First-principles data

ZnScGaSe$_3$Te (#1)
functional: DFT (LDA)
calculated band gap: 1.48 eV